First-principles data

1. InGaZnO4 glass, reaction Zn-O + H2S → Zn-SH + H-O of one molecule with one Zn-O bond, at one 1.97 Å bond picked for a low transition state and for a low product, with the attacked Zn bonded to 4 O, and the leaving O to 2 Zn and 2 In at angles of 84°, 113° and 166° to the bond: PBE0-D3(BJ) on r2SCAN+rVV10 geometries (remark: the same calculation in r2SCAN+rVV10 missed its lab check on reaction energies; a learned potential made the glass; other bonds change too; the search is unsure in glasses with a metal; the attacked bond doesn't fully break) reaction energy (from the free gas and the empty glass, negative if favourable) -0.42 eV